Q: What does r²SCAN give for Cs2F6KPd (space group I4/mmm, No. 139)?
A: The effective mass of conduction electrons within the a–b plane is 24 m_0.

Task: estimate the r²SCAN+U result for K2LiMnO4 (space group C2/m, No. 12).
Answer: m_e* (3° from [100]) 3.9 m_0, electron mass parallel to the b-axis 7.9 m_0 and conduction-band effective mass at 3° from the normal to the (001) plane 30 m_0

Task: estimate the r²SCAN result for GeN2Zn (space group P21/c, No. 14).
Answer: conduction-band effective mass at 17° from the normal to the (001) plane 0.20 m_0 and m_e* perpendicular to that axis 0.22 m_0

Q: What does r²SCAN+U give for Al2MnO24P6Sb2 (space group R-3, No. 148)?
A: The effective mass of conduction electrons within the a–b plane is 1.1 m_0 and the effective electron mass in the c direction is 1.1 m_0.

Task: estimate the r²SCAN+rVV10 result for MgS4SnTl2 (space group I-42m, No. 121).
Answer: effective mass of conduction electrons within the a–b plane 0.50 m_0 and effective electron mass in the c direction 0.25 m_0

Task: estimate the r²SCAN+rVV10 result for Rb2LuScS4 (space group P-3m1).
Answer: effective mass of conduction electrons within the a–b plane 0.70 m_0 and effective electron mass in the c direction 1.9 m_0

Task: estimate the r²SCAN+rVV10 result for C10H9N3O4 (space group P-1, No. 2).
Answer: m_e* (4° from [100]) 2.4 m_0 and electron effective mass m_e* (7° off the b-axis) 19 m_0

Task: estimate the r²SCAN+rVV10 result for NiP2S6 (space group C2).
Answer: m_e* (5° from [100]) 0.74 m_0, electron mass parallel to the b-axis 1.4 m_0 and conduction-band effective mass at 5° from the normal to the (001) plane 1.6 m_0

Q: What does r²SCAN+rVV10 give for CeCl2F2 (space group Cmmm, No. 65)?
A: The electron effective mass along a is 8.1 m_0 and the effective electron mass in the c direction is 11 m_0.

Task: estimate the r²SCAN+U result for CoFeLi4O6 (space group P1, No. 1).
Answer: electron effective mass m_e* at 13° to [10−1] 1.4 m_0, electron effective mass m_e* at 13° to [110] 2.1 m_0 and electron effective mass m_e* at 17° to [1−11] 47 m_0

Task: estimate the r²SCAN+rVV10 result for Rb2PBr5 (space group I4mm).
Answer: effective mass of conduction electrons within the a–b plane 0.51 m_0 and effective electron mass in the c direction 0.99 m_0

Task: estimate the r²SCAN+rVV10 result for Cl2S2Sn3 (space group C2/m, No. 12).
Answer: conduction-band effective mass at 3° from the normal to the (001) plane 0.18 m_0, electron mass parallel to the b-axis 0.27 m_0 and m_e* (3° from [100]) 0.58 m_0